Compound  Symmetry  Functional  Nearest neighbours (Zn–Zn) [Å]  Nearest neighbours (Au–Zn) [Å]  Nearest neighbours (Au–Au) [Å]  Nearest neighbours (Ca–Au) [Å]
Ca2Au5Zn12  R-3m  r²SCAN  2.60  2.61  2.79  3.04